Simulation summary

Q: What does optB88-vdW give for BaMg3Te4 (P6_3/mmc, hexagonal)?
A: The average volume per atom is 31.0 Å^3/atom.